Formula, Space group, Theory, Lattice parameter a [angstrom], Unit-cell parameter b [angstrom], Unit-cell parameter c [angstrom], Density ρ [g/cm3], Average distance from each atom to its closest neighbor [angstrom], Shortest interatomic distance [angstrom], experiment
orthorhombic Pd4Te, "Fdd2, orthorhombic", GGA-PBEsol, 9.612, 13.24, 5.040, 11.46, 2.644, 2.643, Pd4Te (primitive cubic): density 11.4 g/cm³ (pycnometry)